DFT results

the gas-phase dissociation Ru(cod)(CO)2 → Ru(CO)2 + cod, cod: 1,5-cyclooctadiene by PBE0-D3(BJ)//ωB97X-D3(BJ) (remark: not checked against measurements) → energy required to break the bond at T = 0 K 2.75 eV
gaseous RuCpMe, name: (cyclopentadienyl)(methyl)ruthenium by ωB97M-V//ωB97X-D3(BJ) (remark: not checked against measurements) → vertical ionization energy 7.18 eV, adiabatic ionization energy (AIE) 6.90 eV, VEA 0.05 eV
amorphous In-Ga-Zn oxide (In:Ga:Zn = 2:1:1), O atom (neighbours Ga at 2.03 Å (which has 5 O), In at 2.03 Å (4 O), In at 2.14 Å (5 O), In at 2.39 Å (7 O); 2.75 Å from the defect) at an O vacancy (charge +2; the missing O was bonded to 3 In and 1 Zn; nearest metals In at 2.4 Å, Zn at 2.5 Å, In at 2.6 Å, In at 2.6 Å and In at 3.4 Å) by r2SCAN with a full core hole (remark: such values missed their lab check; a learned potential made the glass) → change in oxygen K-edge X-ray absorption onset energy from that of the same atom without the defect -0.10 eV, O K-edge XAS spectral centroid relative to that of the same atom in the absence of the defect -0.16 eV
bond-scission step SiClN(C(CH3)(NCH(CH3)2))(CH(CH3)2)(ad) → Cl(ad) + SiN(C(CH3)(NCH(CH3)2))(CH(CH3)2)(ad) on the Si-terminated (111) facet of CoSi2 by optB88-vdW//rev-vdW-DF2 (remark: the same calculation in rev-vdW-DF2 missed its lab check; the saddle is mainly another motion than the bond's breaking) → energy barrier for the surface reaction from the adsorbed initial state 0.87 eV
Os grown pseudomorphically on Ir(110) by DFT (PBEsol) (remark: the same calculation in r2SCAN+rVV10 missed its lab check on wetting) → energy change per atom on transferring metal from its unstrained bulk to monolayer 1 (negative when it wets) 0.44 eV, per-atom energy of added monolayer 2 with the unstrained bulk metal as zero 0.05 eV, per-atom energy of added monolayer 3 with the unstrained bulk metal as zero 0.14 eV, change in surface free energy from the first ML at 0 K, with the metal chemical potential set to the bulk metal 0.68 J/m^2, binding energy per atom of the first monolayer relative to free atoms (positive = bound) 9.02 eV, energy per atom for the first ML to go subsurface, under the outermost substrate layer -0.41 eV
low quartz (SiO2), Mg-B pair (Mg_Si–B_Si), charge 0, spin 1/2, about C1 symmetry, nucleus: Si with 4 O at 1.57 to 1.66 Å, 4.27 Å from the atom with the most spin by PBEsol on HSE06 geometries (remark: the isotropic part lacks core polarization) → ²⁹Si isotropic hyperfine coupling constant -1.20 MHz, anisotropic part b of the silicon-29 hyperfine interaction (where A∥ = a + 2b) -0.30 MHz
B substituting for one Al atom at a depth of 2.1 Å in Al/Ru-terminated RuAl(110) by BEEF-vdW on rescaled rev-vdW-DF2 geometries (remark: the same calculation in rev-vdW-DF2 missed its lab check on pure metals) → substitutional incorporation energy (B source: gaseous BH3 minus 3/2 H2, Al sink: crystalline Al) 1.07 eV, segregation energy relative to the equivalent site 4.2 Å below the surface (negative if this site is favored) -0.14 eV
amorphous In-Ga-Zn oxide (In:Ga:Zn = 2:1:3), In atom (bonded to 6 O; 3.57 Å from the defect) at an O vacancy holding one H (charge +1; as H on metal; the missing O was bonded to 2 In and 1 Zn; nearest metals Zn at 1.8 Å, In at 2.0 Å, In at 2.3 Å, In at 3.3 Å and Zn at 3.5 Å) by r2SCAN meta-GGA (remark: not checked against measurements; a learned potential made the glass; without the cell's charged background, about 0.2 eV higher per unit of positive charge; with the core hole its sign may differ) → initial-state In 1s core-level shift (CLS) from the mean In binding energy in the defect-free film 0.12 eV, change in the atom's initial-state In 1s binding energy on introducing the defect 0.02 eV
amorphous mixed oxide of indium, gallium and zinc in the atomic proportions 1:3:6, O atom (bonded to 1 Ga and 3 Zn at 1.95 to 2.09 Å), quenched, defect-free, sample ID 4 by r2SCAN with semicore states (remark: such values missed their lab check; a learned potential made the glass) → ¹⁷O quadrupole coupling constant (C_Q) 4.59 MHz
surface reaction CH2NH2_ads → CH2_ads + NH2_ads at the Hf/N-terminated (100) surface of HfN by rev-vdW-DF2 (remark: this method missed its lab check; the program warned about an electronic state) → energy barrier for the surface reaction from the adsorbed initial state 1.12 eV
Al adatom on Al-terminated D019 Al3Y(10-11), without reconstruction, thermodynamically most stable termination by DFT (PBEsol) (remark: not checked against measurements; this ideal face wouldn't be stable in equilibrium) → E_f,eff (300 °C, stoichiometric bulk reference) 0.17 eV
polar orthorhombic (Pca21) HfO2 with Mg on 3.12% of the cation sites and compensating vacancies on 1.56% of the O sites, (111)-oriented film at +1% epitaxial strain, biaxial, one Hf31MgO63 special quasirandom structure, uniform switching through the Pbcm phase, oxygen ions passing through the cation planes by DFT (PBEsol) (remark: not checked against measurements) → barrier height for polarization switching 164.6 meV per formula unit, end-point energy difference of the switching path (final minus initial) at fixed dopant arrangement -0.7 meV per formula unit, ferroelectric polarization Ps along c, half of the total reversal 2P_s 67.8 μC cm⁻²
N on O's site in amorphous InGaZnO4 of low density (4.75 g/cm³), at an O site originally bonded to Ga at 1.80 Å, Zn at 1.91 Å, Zn at 2.10 Å by HSE06 hybrid DFT (remark: a learned potential made the glass; not checked against measurements, and a related check on crystals missed; a single hole may be bound too weakly; one site in one model) → correlation energy U 0.90 eV
isolated neutral Li–Pt atom pair, lowest state found, E(AB) − E(A) − E(B) by scalar-relativistic r2SCAN (remark: not checked against measurements; lacks spin-orbit coupling, which matters here) → interaction energy at a separation of 1.3 Å 5.344 eV, interaction energy at a separation of 1.4 Å 2.766 eV, interaction energy at a separation of 1.5 Å 1.093 eV, interaction energy at a separation of 1.6 Å -0.081 eV, interaction energy at a separation of 1.8 Å -1.948 eV
bismuth-doped 4H-SiC (P6_3mc) containing 3.0×10²¹ cm⁻³ of substitutional Bi_Si (6.25% of that sublattice), uncharged dopants in a regular array, each on a quasi-cubic site next to 4 carbon atoms, r2SCAN lattice as before doping, 3m symmetry at the dopant, SOC ignored by LAK on r2SCAN geometries (remark: not checked against measurements; another form is close in energy, and other methods may prefer it; its carriers are neither clearly free nor bound) → shift of the lowest VBM sublevel (doped − undoped) -0.485 eV, spectral weight of the lowest VBM-derived level 9 %, ΔE on doping of the 2nd-lowest split VBM level 0.000 eV, spectral weight carried by the second-lowest component of the split valence band maximum 82 %
amorphous In-Ga-Zn oxide (In:Ga:Zn = 5:1:3), O atom (bonded to 4 In; 2.50 Å from the defect) at an O vacancy (charge +2; the missing O was bonded to 2 In and 2 Zn; nearest metals In at 2.4 Å, Zn at 2.5 Å, Zn at 2.5 Å, In at 2.7 Å and Zn at 3.0 Å) by LAK on r2SCAN geometries (remark: such values missed their lab check; a learned potential made the glass) → ¹⁷O quadrupole coupling constant (C_Q) 3.66 MHz
amorphous mixed oxide of indium, gallium and zinc in the atomic proportions 4:2:3, O atom (bonded to 1 In, 1 Ga and 1 Zn at 1.82 to 2.15 Å), quenched, defect-free, sample ID 6 by r2SCAN with semicore states (remark: such values missed their lab check; a learned potential made the glass) → ¹⁷O quadrupole coupling constant (C_Q) 5.24 MHz
Mo (Im-3m), in uniaxial strain normal to (111), lateral lattice held by r2SCAN meta-GGA (remark: past the first instability in r2SCAN) → strain energy at 15% tensile strain 311.7 meV atom⁻¹, strain energy at 18% tensile strain 418.9 meV atom⁻¹, strain energy at 21% tensile strain 534.2 meV atom⁻¹, strain energy at 24% tensile strain 656.5 meV atom⁻¹, strain energy at 27% tensile strain 784.2 meV atom⁻¹, strain energy at 30% tensile strain 915.7 meV atom⁻¹
the third transition state in the aqueous cleavage of the Si-N bond of Si(NH2)2F-NHSiH3 (a cluster model of silicon nitride) by OH⁻, 4 further explicit waters, etchant at 1 mol/L, associative path; at this point: Si-N breaks and H transfer by ωB97M-V/SMD//B3LYP-D4 → Wiberg bond order between the central Si and the leaving N 0.20, IAO-derived charge of the silicon center 1.83 e, IAO atomic charge on the departing N atom -0.98 e
Si–N bond cleavage in Si(NH2)2(OH)-N(SiH3)2 (silicon nitride cluster model) via acid hydrolysis with aqueous H3O⁺, explicit solvation by 3 further H2O, 1 mol dm⁻³ etchant, associative mechanism as an alternative to the lowest route found by LC-ωPBE-D3(BJ)/SMD//B3LYP-D4 (remark: this method missed its lab check; ωB97M-V's Si-N barriers are far below those from measured etch rates) → Δ‡G at 25 °C (greatest increase from the reactants or any preceding local minimum) 79.7 kJ mol⁻¹
pristine W(110), isopropoxodimethylaluminium adsorbed, lateral cell area: 1.13 nm² by transition-state theory on optB88-vdW//r2SCAN+rVV10 (remark: not checked against measurements) → Arrhenius activation energy for molecular desorption (250 °C) 2.53 eV, decadic logarithm of the molecular desorption rate constant in s⁻¹ at 150 °C -10.2, decadic logarithm of the molecular desorption rate constant in s⁻¹ at 250 °C -4.4, decadic logarithm of the molecular desorption rate constant in s⁻¹ at 350 °C -0.5, decadic logarithm of the molecular desorption rate constant in s⁻¹ at 450 °C 2.3
elementary step IrF4* + * → IrF3* + F* on Ir(111) by harmonic transition-state theory on RPBE//rev-vdW-DF2 → log10 of the forward rate constant in s⁻¹ at 200 °C 8.9, log10 of the forward rate constant in s⁻¹ at 300 °C 9.5, log10 of the forward rate constant in s⁻¹ at 400 °C 9.9, common logarithm of the rate constant of the back reaction in s⁻¹ per site, at 300 °C and unit coverages 3.9
4H-SiC (P63mc), interstitial Ti, 4H polytype, charge +1, spin 3/2, about C3v symmetry, nucleus: Si with 4 C at 1.88 to 1.89 Å, 3.68 Å from the atom with the most spin, mean of 3 alike by r2SCAN on HSE06 geometries → Voronoi spin population of the atom 0.015 electrons
lone Ir ad-atom on Ni(111) by RPBE → minimum adatom–Ni distance at the TS of the lowest-barrier hop 2.31 Å, Δz from the clean surface's topmost atom, at the saddle point of the hop with the lowest activation energy 1.79 Å, Bader charge at the saddle point of the lowest-barrier hop -0.32 e, magnitude of the Hirshfeld atomic spin population N↑ − N↓ of the adatom at the easiest hop's saddle point 1.52 Bohr magnetons
gas-phase reaction Ru(cymene) + Si(OH)4 → RuH(OSi(OH)3)(cymene), second reactant: a molecular model of a silanol, in a model with no Si-H; surface modeled: silica; cymene: p-cymene by transition-state theory with Eckart tunneling on PW6B95-D3(BJ)//ωB97X-D3(BJ) (ωB97X-V for some structures) (remark: not checked against measurements; another of the model's groups binds in the highest saddle, which may lie too low; needs a change of spin, so may be far slower; overstated, as the saddle lies below the reactants) → decadic logarithm of the infinite-pressure rate coefficient in cm³ s⁻¹ molecule⁻¹ for the singlet route at 100 °C -12.4, decadic logarithm of the infinite-pressure rate coefficient in cm³ s⁻¹ molecule⁻¹ for the singlet route at 200 °C -13.5, decadic logarithm of the infinite-pressure rate coefficient in cm³ s⁻¹ molecule⁻¹ for the singlet route at 300 °C -14.1, decadic logarithm of the infinite-pressure rate coefficient in cm³ s⁻¹ molecule⁻¹ for the singlet route at 400 °C -14.5
gas-phase reaction TaCpCl4 → TaCpCl3 + Cl by PBE0-D3(BJ) → bond dissociation enthalpy, ΔH_298 323.4 kJ mol⁻¹, ΔS_rxn at 298 K and 1 bar 167 J/(mol K)
NbSi2 (P6422, No. 181), (10-11) surface plane, outer planes as cut: Nb/NbSi/Si/Si at depths of 0.0/0.6/1.1/1.7 Å by rev-vdW-DF2 (remark: not checked against measurements) → work function Φ 3.73 eV [experiment: NbSi2 (P6222): work function 4.19 eV (298 K)]
gas-phase dissociative electron attachment e⁻ + TaF4(OtBu) → TaF3(OtBu)⁻ + F by r2SCAN-D4//ωB97X-D3(BJ) (remark: not checked against measurements) → minimum energy thermochemically required for the reaction at 0 K 4.96 eV
Σ31 (651)[-111] symmetric tilt grain boundary in fcc Al by DFT (PBEsol) (remark: the same calculation in r2SCAN missed its lab check) → grain boundary energy 0.449 J/m^2
the aqueous cleavage of the Si-N bond of Si(NH2)3-NHCH3 (a cluster model of SiCN) by water (helped by H3PO4), 3 further explicit waters, etchant at 1 mol/L, associative path by ωB97M-V/C-PCM//B3LYP-D4 (remark: this method missed its lab check) → ΔG of the reactant complex vs. separated reactants (25 °C) -18.8 kJ mol⁻¹, ΔG‡(TS1) vs. separated reactants (Si–O formation, 25 °C) 14.1 kJ mol⁻¹, Gibbs energy change from the separated reactants to the first intermediate (adduct) at 25 °C -12.9 kJ mol⁻¹, ΔG(TS2, 2 H transfers) vs. separated reactants at 25 °C -2.9 kJ mol⁻¹, Gibbs free energy of the second intermediate (adduct) relative to the separated reactants at 25 °C -71.8 kJ mol⁻¹, ΔG(TS3, Si–N cleavage) vs. separated reactants at 25 °C -33.8 kJ mol⁻¹
gas-phase dissociative ionization e⁻ + Ti(NMe2)2 → Ti(NMe2) + NMe2⁺ + 2 e⁻ by ωB97M-V//ωB97X-D3(BJ) (remark: not checked against measurements; a ground state's spin is unsure; the ion is taken intact, though it has a lower isomer) → minimum energy thermochemically required for the reaction at 0 K 12.28 eV
clean anatase TiO2(101) with adsorbed NH, molecular adsorption, coverage 0.86 nm⁻² by r2SCAN+rVV10 (remark: a bond of the surface opens) → slab deformation energy 2.62 eV, deformation energy of the adsorbate 0.01 eV, interaction energy between the distorted adsorbate and distorted surface -4.47 eV, dispersion component of the adsorption energy from the nonlocal correlation functional -0.12 eV, ΔZPE_ads 0.24 eV, highest harmonic wavenumber of the adsorbate 3384 cm-1